First-principles data

r²SCAN gives TiTaRe3 (Fmm2, orthorhombic) a maximum first-shell Ta–neighbour separation r_max of 2.748 Å.
r²SCAN predicts that Ta3W13 (Amm2, orthorhombic) (at a pressure of 5 GPa) has a maximum first-shell Ta–neighbour separation r_max of 2.785 Å and a relative volume variation of -1.629 %.
r²SCAN gives LaLu2TaO7 (Cmcm, orthorhombic) (+1.5% (001) biaxial strain) a maximum first-shell Ta–neighbour separation r_max of 1.996 Å and an out-of-plane strain ε⊥ for the (001) orientation of -0.966 %.
r²SCAN gives lutetium orthotantalate (Cmc21, orthorhombic) a maximum first-shell Ta–neighbour separation r_max of 2.147 Å.
r²SCAN predicts that Ta3Ru4Cu (Pmmm) (-1% uniaxial strain along [001]) has a maximum first-shell Ta–neighbour separation r_max of 3.250 Å and a mean ε_trans of 0.329 %.
r2SCAN+D3(BJ) predicts that Ta3SBr7 (Cm, monoclinic) (uniaxial strain ε = +1.5% along [010]) has a maximum first-shell Ta–neighbour separation r_max of 2.867 Å and a mean ε_trans of -0.352 %.
HSE06 gives B-ditantalum pentoxide (C2/c, monoclinic) (uniaxial strain ε = +2.25% along [100]) a maximum first-shell Ta–neighbour separation r_max of 2.166 Å and a mean ε_trans of -0.651 %.
r²SCAN predicts that ordered Ta0.25Nb0.75As0.25P0.75 (Cm, monoclinic) (-1.5% (001) biaxial strain) has a maximum first-shell Ta–neighbour separation r_max of 2.598 Å and an out-of-plane strain ε⊥ for the (001) orientation of 1.263 %.
r²SCAN predicts that TaTiSi4 (P2/c, monoclinic) (-1.5% (100) biaxial strain) has a maximum first-shell Ta–neighbour separation r_max of 3.211 Å and an out-of-plane strain ε⊥ for the (100) orientation of 0.674 %.
r2SCAN+D3(BJ) gives TaWMo2S8 (Cm, monoclinic) (-1.2% (100) biaxial strain) a maximum first-shell Ta–neighbour separation r_max of 2.434 Å and an out-of-plane strain ε⊥ for the (100) orientation of 0.398 %.
r2SCAN+D3(BJ) gives TaMo4Se10 (P1, triclinic) (at a pressure of 1.5 GPa) a maximum first-shell Ta–neighbour separation r_max of 2.563 Å and a relative volume variation of -2.994 %.
r²SCAN gives Cr2TaMoC4 (Pmm2) a maximum first-shell Ta–neighbour separation r_max of 2.239 Å.
r2SCAN+D3(BJ) predicts that TaPtSe4 (P2/m, monoclinic) (at a pressure of 2 GPa) has a maximum first-shell Ta–neighbour separation r_max of 2.593 Å and a relative volume variation of -4.875 %.
r²SCAN predicts that Ta2CoIrGe2 (Pmc21, orthorhombic) (-1.2% (100) biaxial strain) has a maximum first-shell Ta–neighbour separation r_max of 3.318 Å and an out-of-plane strain ε⊥ for the (100) orientation of 1.346 %.
HSE06 predicts that lanthanum orthotantalate (Pbca, orthorhombic) (-1.2% (001) biaxial strain) has a maximum first-shell Ta–neighbour separation r_max of 2.008 Å and an out-of-plane strain ε⊥ for the (001) orientation of 1.274 %.
r²SCAN predicts that Ta4Nb7 (P-1, triclinic) has a maximum first-shell Ta–neighbour separation r_max of 2.894 Å.
r²SCAN predicts that Ta5NbS8 (Pm) (at 3 GPa) has a maximum first-shell Ta–neighbour separation r_max of 2.840 Å and a relative volume variation of -2.916 %.
r²SCAN predicts that TaNb2Co2Al7 (Cm, monoclinic) (uniaxial strain ε = +0.75% along [010]) has a maximum first-shell Ta–neighbour separation r_max of 2.890 Å and a mean ε_trans of -0.135 %.
r2SCAN+D3(BJ) predicts that ordered Ta3Te1.5S0.5 (Amm2, orthorhombic) (at a pressure of 4 GPa) has a maximum first-shell Ta–neighbour separation r_max of 3.391 Å and a relative volume variation of -5.583 %.
r2SCAN+D3(BJ) predicts that PtTa2S4Se2 (C2/m, monoclinic) (at a pressure of 3 GPa) has a maximum first-shell Ta–neighbour separation r_max of 2.603 Å and a relative volume variation of -6.028 %.
r²SCAN predicts that sodium octafluorotantalate (C2/c, monoclinic) (at a pressure of 4 GPa) has a maximum first-shell Ta–neighbour separation r_max of 2.045 Å and a relative volume variation of -6.265 %.
r2SCAN+rVV10 gives Ta2NbWSe8 (Pmm2) (+3% biaxial strain in the (010) plane) a maximum first-shell Ta–neighbour separation r_max of 2.635 Å and an out-of-plane strain ε⊥ for the (010) orientation of -0.953 %.
r²SCAN predicts that Ta9Cu (Cmmm) (at 4.5 GPa) has a maximum first-shell Ta–neighbour separation r_max of 3.328 Å and a relative volume variation of -2.184 %.
r²SCAN gives HfTa4C3N (Cm) (-0.5% uniaxial strain along [100]) a maximum first-shell Ta–neighbour separation r_max of 2.253 Å and a mean ε_trans of 0.127 %.
r²SCAN gives HfTaNb4B8 (C2/m, monoclinic) (+2.25% (001) biaxial strain) a maximum first-shell Ta–neighbour separation r_max of 2.530 Å and an out-of-plane strain ε⊥ for the (001) orientation of -0.829 %.
r²SCAN predicts that TaVIr10 (Imm2, orthorhombic) (+2.4% (001) biaxial strain) has a maximum first-shell Ta–neighbour separation r_max of 2.866 Å and an out-of-plane strain ε⊥ for the (001) orientation of -1.781 %.
r2SCAN+D3(BJ) gives TaWMoS6 (Cm) (+1% biaxial strain in the (001) plane) a maximum first-shell Ta–neighbour separation r_max of 2.456 Å and an out-of-plane strain ε⊥ for the (001) orientation of -0.303 %.
r2SCAN+D3(BJ) gives Hf3TaS2Te5Se (Pm) (-1.5% biaxial strain in the (010) plane) a maximum first-shell Ta–neighbour separation r_max of 2.823 Å and an out-of-plane strain ε⊥ for the (010) orientation of 0.494 %.
r²SCAN predicts that CsGeTaS5 (P-1) (+1.2% biaxial strain in the (001) plane) has a maximum first-shell Ta–neighbour separation r_max of 2.630 Å and an out-of-plane strain ε⊥ for the (001) orientation of -0.903 %.
r²SCAN gives HfTaNbWC4 (Cm, monoclinic) (uniaxial strain ε = -1.5% along [001]) a maximum first-shell Ta–neighbour separation r_max of 2.243 Å and a mean ε_trans of 0.360 %.
r²SCAN gives ordered Ta0.5Nb0.5O2 (Pmn21, orthorhombic) (at a pressure of 20 GPa) a maximum first-shell Ta–neighbour separation r_max of 2.031 Å and a relative volume variation of -8.850 %.